Calculated properties

Q: What does r2SCAN+rVV10 give for a C atom (bonded to 2 H, C and Si) of intact adsorbed Si(nPr)Cl3 on hydroxylated monoclinic HfO2(-111), with 2.3 terminal OH and 2.3 bridging OH per nm² (coverage 0.76 per nm²) (remark: at best metastable, as a reacted form is lower)?
A: The carbon–hydrogen bond length is 1.09 Å, the d_C-C is 1.54 Å, the carbon–silicon bond length is 1.86 Å and the vertical offset Δz from the highest non-H atom of the pre-adsorption surface is 3.2 Å.

Task: estimate the HSE06 + Boltzmann transport with a constant mean free path result for LaIrSi-type PtBaAs (structure optimized with r2SCAN) (remark: the same calculation in r2SCAN missed its lab check; without dispersion, so weakly bound layers or chains may lie too far apart; the mean Hall coefficient's sign depends on the scattering that is assumed).
Answer: ordinary low-field Hall coefficient R_H at 295 K (negative for electrons) 42.4 ×10⁻¹⁰ m³/C

Q: What does r2SCAN+rVV10 give for ZrO₂ (polar orthorhombic Pca2₁) doped with K on 6.25% of the cation sublattice and charge-balanced by vacancies on 4.69% of O sites (σ = 0, single SQS configuration, Zr₃₀K₂O₆₁) (remark: a more distorted form of the stress-free polar phase is lower)?
A: The CN_eff(K) is 6.2, the mean interatomic distance from K to its bonded neighbors is 2.607 Å, the CN_eff(Zr) is 6.4, the mean interatomic distance from Zr to its bonded neighbors is 2.135 Å, the CN_eff(O) is 3.2 and the mean interatomic distance from O to its bonded neighbors is 2.136 Å.

Task: estimate the DFT-r2SCAN result for an In atom (neighbours O at 2.05, 2.12, 2.13 and 2.42 Å; nearest metal Zn at 2.83 Å; 2.08 Å from the defect) with the most spin in its sphere at an O vacancy (charge +1; the missing O was bonded to 1 In, 1 Ga and 1 Zn; nearest metals Zn at 1.9 Å, In at 2.1 Å, Ga at 2.1 Å, Ga at 3.1 Å and Zn at 3.7 Å) in amorphous InGaZnO4 of low density (4.75 g/cm³) (remark: not checked against measurements; a learned potential made the glass; this method's Ga and In couplings were 30 to 70% too small in two measured radicals; the isotropic part lacks core polarization; this form is never the stable one in HSE06).
Answer: ¹¹⁵In Fermi contact hyperfine coupling 4721 MHz, smallest-magnitude eigenvalue of the In-115 hyperfine matrix 4626 MHz, intermediate-magnitude principal value of the ¹¹⁵In hyperfine tensor 4630 MHz and ¹¹⁵In hyperfine interaction along the principal axis of strongest coupling 4908 MHz

Task: estimate the r2SCAN+rVV10 result for the etch step (*O)3Si(CH3) + HCl(g) → (*O)3SiCl + CH4(g) (HCl replacing CH3) on α-cristobalite SiO2(101) with 4.9 Si-CH3 per nm² (simulation cell of 1.63 nm²) (remark: not checked against measurements).
Answer: energy of adsorption before reaction (negative = favourable) -0.33 eV, relative energy of the separated products (separated reactants = 0) -1.10 eV, energy of the adsorbed products relative to the separated reactants -1.19 eV and desorption energy of the gas-phase product 0.08 eV

Task: estimate the r2SCAN+rVV10//rev-vdW-DF2 result for the reaction HI* + Cl* → HCl* + I* on Ru(0001) precovered with 7.9 Cl per nm² (1.02 nm² cell) (remark: not checked against measurements; an adsorbed state may be short-lived).
Answer: surface reaction energy ΔE, each adsorbate in its own cell -0.47 eV

Task: estimate the DD-RSH-CAM result for interstitial Si in ZrO2 (P42/nmc) (remark: a further charge may be stable; a lower state may be missing; this method missed its lab check).
Answer: highest stable charge state 4 e

Q: What does CCSD(T)//PBE0-D3(BJ) give for the gas-phase reaction W(CO)5(NCMe) → W(CO)5 + MeCN (NCMe: acetonitrile)?
A: The bond strength as the dissociation enthalpy at T = 298 K is 143.7 kJ mol⁻¹.